First-principles data

formula & symmetry & case & functional & result \\
\hline
TiNb2N3 & Immm & - & GGA-PBE & lattice constant a 3.067 Å; lattice constant b 4.363 Å; lattice constant c 9.334 Å; density 7.332 g/cm³; mean distance to the nearest neighbour 2.149 Å; shortest distance from Nb to its first shell of neighbours 2.187 Å \\
Zr2NTe & No. 25 & +1.5% (100) biaxial strain & GGA-PBE & lattice constant a 3.268 Å; lattice constant b 3.485 Å; lattice constant c 6.654 Å; density 7.101 g/cm³; mean distance to the nearest neighbour 2.542 Å; shortest distance from Zr to its first shell of neighbours 2.371 Å \\